Computed values

Formula	System	Functional	Remark	Thermochemical threshold Eth(0 K) [eV]
electron-impact fragmentation of InBr3 gas into the cation InBr2⁺ and the atomic anion Br⁻	-	B2GP-PLYP-D3(BJ)//ωB97X-D3(BJ)	not checked against measurements	7.69
gas-phase dissociative electron attachment e⁻ + SiF2(OiPr) → SiF2⁻ + OiPr	-	ωB97M-V//ωB97X-D3(BJ)	not checked against measurements	2.50
gas-phase dissociative electron attachment e⁻ + C6H6 → Ph + H⁻	parent molecule: benzene	B2GP-PLYP-D3(BJ)//ωB97X-D3(BJ)	not checked against measurements	4.27
gas-phase dissociative electron attachment e⁻ + α-terpinene → C7H9 (SMILES CC1=CC=[C]CC1) + iPr⁻	parent molecule: 1-isopropyl-4-methyl-1,3-cyclohexadiene	CCSD(T)//ωB97X-D3(BJ)	not checked against measurements	4.51
gas-phase dissociative electron attachment e⁻ + MoCl(NCMe)2 → MoCl(NCMe)⁻ + MeCN	NCMe: acetonitrile	B2GP-PLYP-D3(BJ)//ωB97X-D3(BJ)	not checked against measurements	-0.29
dissociative electron capture by gaseous VI3 to give VI2⁻ and atomic iodine	-	ωB97M-V//ωB97X-D3(BJ)	not checked against measurements; unsure, as CCSD(T) disagrees	-0.29
electron-induced ion-pair dissociation of gaseous Mo(CO)4(OH2) into CO⁺ and Mo(CO)3(OH2)⁻	-	B2GP-PLYP-D3(BJ)//ωB97X-D3(BJ)	not checked against measurements	14.66
the gas-phase ion-pair formation e⁻ + TiO(OH) → Ti(OH)⁺ + O⁻ + e⁻	-	B2GP-PLYP-D3(BJ)//ωB97X-D3(BJ)	not checked against measurements	12.11